At the r2SCAN molecular dynamics level, the recoil ejection of TiO from the surface of bare TiN(100) + 1.4 O/nm² (7.891 eV center-of-mass recoil of TiO along the outward normal, with its Ti atom 1.66 Å below the highest atom and 5 Ti-N bonds to the substrate, cell area 0.71 nm², T = 0 K, one trajectory) shows a height gain of the TiO after 10.48 fs of 0.500 Å, a height gain of the TiO after 22.87 fs of 1.02 Å, a height gain of the TiO after 38.42 fs of 1.55 Å, a height gain of the TiO after 58.07 fs of 2.03 Å, a height gain of the TiO after 86.14 fs of 2.54 Å and a height gain of the TiO after 119.82 fs of 3.01 Å.